Simulation summary

We ran r2SCAN on the magnesium cadmium zinc oxide Mg₂CdZnO₄ (R3m) (uniaxially strained by +3% along [0001], zero transverse strain) and found that its E_strain is 8.886 meV atom⁻¹ and its uniaxial stress (tension positive) is 9.346 GPa.
We ran N12 on Cd₂S₂Te₃Zn₃ (R3m) (under biaxial strain of +2.4% in the (0001) plane, other dimensions fixed) and found that its E_strain is 9.085 meV atom⁻¹ and its average in-plane stress (σ_xx + σ_yy)/2 (tensile > 0) is 2.461 GPa.
When the cesium tin hydride CsSnH (Ama2) (sheared by +0.75% between the [010] and [100] axes) is calculated with PBEsol, the E_strain is 0.013 meV atom⁻¹ and the shear component of the stress tensor is 0.017 GPa.
When the titanium zinc indium oxide Ti₄ZnInO₂ (P6̄m2) (biaxially strained by -2.4% in the (101̄0) plane) is calculated with PET-OMAD-S (machine-learned potential), the E_strain is 12.14 meV atom⁻¹ and the average in-plane stress (σ_xx + σ_yy)/2 (tensile > 0) is -5.975 GPa.
We ran PBEsol on Cu₂GeHgS₂Te₂ (C2) (under biaxial strain of +2% in the (010) plane, other dimensions fixed) and found that its E_strain is 7.647 meV atom⁻¹ and its average in-plane stress (σ_xx + σ_yy)/2 (tensile > 0) is 2.490 GPa.
When 1T-hafnium(IV) selenide (P3̄m1) (under uniaxial strain of +0.5% in the [0001] direction) is calculated with rev-vdW-DF2, the E_strain is 0.035 meV atom⁻¹ and the uniaxial stress (tension positive) is 0.188 GPa.
We ran r2SCAN on As₃Ga₂In₂P (P3m1) (under uniaxial strain of +1.2% in the [0001] direction) and found that its E_strain is 1.471 meV atom⁻¹ and its uniaxial stress (tension positive) is 1.571 GPa.
We ran r2SCAN on the magnesium cadmium selenide Mg₂Cd₃Se₅ (I4̄m2) (biaxially strained by -0.5% in the (001) plane) and found that its E_strain is 0.186 meV atom⁻¹ and its average in-plane stress (σ_xx + σ_yy)/2 (tensile > 0) is -0.219 GPa.
We ran PET-OMat-S (machine-learned potential) on LaNRu₂Si₂ (I4/mmm) (under uniaxial strain of -1.5% in the [110] direction) and found that its E_strain is 1.924 meV atom⁻¹ and its uniaxial stress (tension positive) is -2.481 GPa.
When In4GaAs3Sb2 (R3m) (+1.5% biaxial strain in the (11-20) plane) is calculated with optB88-vdW, the E_strain is 3.421 meV atom⁻¹ and the average in-plane stress (σ_xx + σ_yy)/2 (tensile > 0) is 1.126 GPa.
When B3 beryllium monosulfide (under uniaxial strain of -1% in the [110] direction) is calculated with r2SCAN+D3(BJ), the E_strain is 0.882 meV atom⁻¹ and the uniaxial stress (tension positive) is -1.839 GPa.
When CdSTe₂Zn₂ (I4̄m2) (under uniaxial strain of -3% in the [001] direction) is calculated with r2SCAN, the E_strain is 2.828 meV atom⁻¹ and the uniaxial stress (tension positive) is -1.062 GPa.
When Pb3SnSTe3 (R3m) (-1% uniaxial strain along [0001]) is calculated with r2SCAN+rVV10, the E_strain is 0.409 meV atom⁻¹ and the uniaxial stress (tension positive) is -0.423 GPa.
When alpha-quartz germanium oxide (P3₁21) (biaxially strained by -3% in the (0001) plane) is calculated with r2SCAN+D3(BJ), the E_strain is 6.110 meV atom⁻¹ and the average in-plane stress (σ_xx + σ_yy)/2 (tensile > 0) is -2.564 GPa.
We ran r2SCAN+D3(BJ) on InLiSSe (I2₁2₁2₁) (under uniaxial strain of +3% in the [100] direction) and found that its E_strain is 1.685 meV atom⁻¹ and its uniaxial stress (tension positive) is 0.784 GPa.
We ran PBEsol on Sr2OIBr (Ima2) (+1.5% biaxial strain in the (100) plane, other dimensions held) and found that its E_strain is 2.347 meV atom⁻¹ and its average in-plane stress (σ_xx + σ_yy)/2 (tensile > 0) is 0.806 GPa.